Simulation summary

According to HSE06, Sn (Fm-3m) has a theoretical band-gap energy of 0.00 eV. Experimentally, Sn (α (gray tin)) has a band gap of 0.0 eV.